First-principles data

| Formula | Space group | System | Theory | Remark | Result |
|---|---|---|---|---|---|
| Pd6Ag3Ge | P2_1/m | (3 1 -1)-oriented surface | r2SCAN meta-GGA | - | E_surf 1.2 J/m2 |
| LaCuTeS | P2_1/c | - | HSE06 hybrid DFT | - | theoretical direct band gap 1.06 eV; theoretical band gap including spin-orbit coupling 0.87 eV |
| Nb3B2 | P4/mbm | - | r2SCAN meta-GGA | - | minimum over directions of the phonon-limited resistivity ρ at 300 K (r2SCAN, with SOC correction if any) 6.50 uOhm cm |
| Sr2Ge | Fm-3m | (1 1 1)-oriented surface | r2SCAN meta-GGA | - | IP 2.5 eV |
| ScSbSe2 | R-3m | - | r²SCAN+rVV10 | - | atomic volume 26 Å³/atom |
| Bi3InTe6 | R3m | (10-17)-oriented surface | r²SCAN+rVV10 | may be polar | E_surf 0.5 J/m2 |
| ZrSnO3 | R-3 | - | HSE06 with spin-orbit coupling where it matters, averaged at 300 K | - | average effective mass of holes with the HSE06 hybrid functional 0.59 m0 |
| Ga2SiTe | I-42d | - | HSE06+D3 | - | theoretical direct band gap 1.52 eV; theoretical band gap including spin-orbit coupling 1.22 eV; crystal density 4.92 g cm⁻³; formation energy with respect to competing phases 37 meV atom⁻¹ |
| CaAlGeH | P63mc | - | r2SCAN meta-GGA | - | atomic volume 19 Å³/atom |
| Bi2O3 | Pccn | (1 2 0)-oriented surface | r2SCAN meta-GGA | - | E_surf 0.3 J/m2 |
| SrPd6Sn4 | P-6m2 | (10-11) surface | GGA-PBEsol | - | E_surf 1.1 J/m2 |
| ZnAlAsSe | R3m | - | r2SCAN meta-GGA | - | κ_L along the highest-κ direction at 300 K (r2SCAN, BTE) 19.25 W/m-K; average LTC at 300 K excluding isotope scattering, from r2SCAN Boltzmann transport calculations 19.08 W/m-K; four-phonon (4ph) share of scattering among the phonons responsible for heat transport at 300 K from the Peierls–Boltzmann equation in r2SCAN 11.6 %; Λ at κ_cum/κ_L = 0.5 (r2SCAN phonon BTE, 300 K) 96.7 nm; lattice thermal conductivity κ_a at 300 K from r2SCAN BTE calculations 19.25 W/m-K; BTE-calculated b-direction phonon thermal conductivity κ_ph at 300 K in r2SCAN 19.25 W/m-K |